First-principles data

Ga2SbP2As in Imm2 was studied in PBEsol, where its ΔEf equals -0.1 eV/atom.
Within PBEsol, rhombohedral Bi2PtSnO6 in R-3 is found to have a ΔEf of -1.0 eV/atom.
Within r²SCAN+D3(BJ)-ATM+SOC, rhombohedral AuAlI4 in R-3m (remark: doubtful: it includes the strain energy of another functional's geometry) is found to have a ΔEf of -0.4 eV/atom.
orthorhombic SrEu in Cmmm was studied in r2SCAN (remark: doubtful: it includes the strain energy of another functional's geometry), where its ΔEf equals 0.0 eV/atom.